| formula | space group | theory | remark | energy of mixing from ZrNiBi and ZrCoBi in the F-43m structure [meV/atom] |
|---|---|---|---|---|
| Zr2CoNiBi2 | P-4m2 | LDA | doubtful | -1.396 |